DFT results

surface reaction HCOOH(ads) → HCO(ads) + OH(ads) on C₂H₅-covered Ru(0001) (4.9 C₂H₅ per nm²), lateral cell area: 1.02 nm² / RPBE//rev-vdW-DF2 (remark: the layer has a lower arrangement that the search missed; the search may have missed a lower arrangement of the layer) / reverse activation energy relative to the separately adsorbed products 0.71 eV / change in transition-state energy from the clean surface, with both energies relative to the gas 0.66 eV
the reaction SiH3CH3* → CH3* + SiH3* on Si-terminated CoSi2(111) precovered with 5.4 Co per nm², 1.12 nm² cell / r2SCAN+rVV10//rev-vdW-DF2 (remark: the same calculation in rev-vdW-DF2 missed its lab check on clean surfaces' barriers; may include the slab's own magnetism; the program warned about an electronic state; only an estimate, as no saddle converged) / reverse activation energy relative to the separately adsorbed products 1.27 eV
N₂O* → N₂* + O* on EtCp-precovered Mo(110) (2.3 EtCp/nm²), lateral cell area: 1.75 nm² / rev-vdW-DF2 (remark: this method missed its lab check on clean surfaces' barriers) / reverse activation energy relative to the separately adsorbed products 2.80 eV / TS energy vs. gas-phase reactant -3.12 eV
reaction HI* → H* + I* on Si-terminated tetragonal MoSi₂(112) precovered with 6.5 I per nm², lateral cell area: 1.24 nm² / rev-vdW-DF2 (remark: this method missed its lab check on clean surfaces' barriers; the surface itself rearranges; the layer rearranges into a lower form than its reference; the layer rearranges into a higher form than its reference, and a lower one may exist; the layer has a lower arrangement that the search missed) / reverse activation energy relative to the separately adsorbed products 0.81 eV